Simulation summary

Compound & Case & Method & Ground-state Bader charge of In [e] & Final-state Bader charge of In, including the core-hole charge [e] \\
\hline
bare InP(110) & surface In atom (bonded to 3 P, and to Cl of the adsorbate; 0.5 Å below the adsorbate-free surface's top heavy atom) beside intact adsorbed SiMe3Cl, coverage 0.68 per nm² & r2SCAN on r2SCAN+rVV10 geometries & 0.93 & 1.08 \\